DFT results

Formula & Space group & Method & Magnetic moment per atom [μ_B/atom] \\
\hline
VCuCd$_{2}$ & P4/mmm & DFT-LDA & 0.00 \\